Computed values

At the PBEsol ΔSCF on r2SCAN+rVV10 geometries level, a C atom (bonded to 3 H and Si; one of 3 alike) of intact adsorbed SiMe3(OMe) on bare monoclinic HfO2(-111) (coverage 0.76 per nm²) (remark: not checked against measurements) shows a C 1s binding energy shift with respect to C bonded to 3 H and Si in gaseous methoxytrimethylsilane of 0.33 eV.
According to DFT-LDA, an antiparallel bilayer of MoGe2N4 in AbBcBbA CbBaBbC stacking (bottom-up stacking notation, uppercase anions) (remark: not checked against measurements) has a total energy minus that of the AbBcBbA BaAcAaB stacking of 46.79 meV per unit cell, a spacing of the atomic planes bounding the van der Waals gap of 3.022 Å, an interlayer shear mode frequency in the rigid-layer approximation of 7.9 1/cm and an interlayer breathing mode frequency in the rigid-layer approximation of 20.8 1/cm.
At the PBEsol ΔSCF on r2SCAN geometries level, the P_Si–Ti_Hf complex in hafnium orthosilicate in I41/amd (charge +1, atom: Ti with 8 O at 2.01 to 2.43 Å, part of the defect) (remark: such values missed their lab check, which had only other elements) shows a Ti 2p core-level binding energy shift relative to substitutional Ti on the Hf site in charge state 0 of 0.40 eV.
According to RPBE, Mg_Sc substitutional defect at the Σ11 (113)/[1-10] symmetric tilt GB in L1₂ Al3Sc (with 0.9 solute atoms per square nanometre) (remark: not checked against measurements) has a segregation energy from the same sort of site in bulk Al3Sc (negative if bound) at the most stable site of -0.59 eV.
At the rev-vdW-DF2 level, Al(C2H5)F on the Al-terminated (100) surface of NiAl (remark: this method missed its lab check) shows a formation energy taking Al(s), CH4(g), HF(g) and H2(g) as the reference states of -1.58 eV.
According to r2SCAN+rVV10, the reaction MoO2Cl2 → MoO2Cl* + Cl* (dissociative adsorption) on Mo(110) with a 0.5 ML p(2×1) O overlayer in threefold hollow sites (periodic surface cell, 1.12 nm²) (remark: its electronic state is in doubt; other bonds change too) has a TS bond length of the Mo–Cl bond that is cleaved of 2.78 Å and a lower bound on the magnitude of the imaginary frequency at the transition state of 79 1/cm.
At the r²SCAN level, an O atom (bonded to 4 Zn; 3.56 Å from the defect) at an O vacancy with one H 2.6 Å away (charge +1; as H on metal; the missing O was bonded to 1 In and 3 Zn; the metals nearest to the vacant site are Zn at 2.4 Å, Zn at 2.6 Å, Zn at 2.7 Å, In at 2.9 Å and Zn at 3.1 Å) in indium zinc oxide (amorphous, 1 In per 5 Zn) (remark: such values missed their lab check; a learned potential made the glass; includes a lasting rearrangement of the glass) shows a C_Q(¹⁷O) of 1.45 MHz and an electric-field-gradient (EFG) asymmetry η of 0.42.
At the r²SCAN level, fcc Ir Σ5 (001) twist grain boundary containing Ru (one solute per 0.74 nm² of boundary area) (remark: only its sign was checked against measurements) shows a Rice-Wang embrittlement energy per solute atom, signed negative for embrittlers and positive for cohesion enhancers, solute at its lowest-energy site on either fracture surface of -0.02 eV and a W_sep(segregated) − W_sep(clean), solute at the lowest-energy site on either fracture surface of 0.00 J m⁻².
According to CCSD(T)//ωB97X-D3(BJ), the gas-phase dissociative electron attachment e⁻ + AlMe2(CH2SiMe3) → AlMe(CH2SiMe3) + CH3⁻ (remark: not checked against measurements) has a thermodynamic threshold (T = 0 K) of 3.48 eV.
At the rev-vdW-DF2 level, an ordered monolayer of the thiol C8H18S (R-SH → RS* + ½ H2, R = octyl) on uncoated beta-Mo2N(001) (3.69 × 10¹⁴ molecules/cm², 2 per cell) (remark: not checked against measurements; r2SCAN+rVV10's magnetism here may be an artefact) shows a work function Φ of the uncoated substrate of 4.13 eV.
At the r²SCAN level, polar orthorhombic (Pca21) HfO2 with Sc on 6.25% of the cation sites and compensating vacancies on 1.56% of the O sites (film orientation (001), biaxial strain +1%, one Hf30Sc2O63 SQS, switching path: uniform, via tetragonal) (remark: not checked against measurements; the tetragonal structure is distorted) shows an energy of the switched state referenced to the as-built state, dopants staying on the same sites of 6.1 meV per formula unit and a ½ΔP on switching, c-axis component of 45.2 μC cm⁻².
According to LC-ωPBE-D3(BJ)/SMD//B3LYP-D4, aqueous-phase scission of the gallium–nitrogen bond in Ga(NH2)2(NH3)-NHGa(NH2)2(NH3) (a molecular model for GaN) by H3PO4 (3 extra explicit H2O, [etchant] = 1 M, incoming ligand coordinates to the metal first) (remark: this method missed its lab check; the change with temperature is unreliable; the metal has fewer neighbors than in many solids, so may react far more easily than its film; the metal may hold too few waters; ωB97M-V's barriers on metals are below measured ones; forms with a further bridge, which can be much lower, were left out) has a log10 of the reaction rate per bond in 1/s from the Eyring equation at 80 °C with 1 M etchant of 6.7 and a log10 of the reaction rate per bond in 1/s from the Eyring equation at 160 °C with 1 M etchant of 7.9.